Calculated properties

Q: What does DFT-PBEsol give for Ti3Se [R-3c, rhombohedral]?
A: The lowest zone-center optical phonon frequency (negative if imaginary) is -55.59 1/cm.